DFT results

| Formula | Space group | Theory | Formation energy [eV per atom] |
|---|---|---|---|
| VRh₃ | P6₃/mmc, no. 194 | DFT-r2SCAN | -0.42 |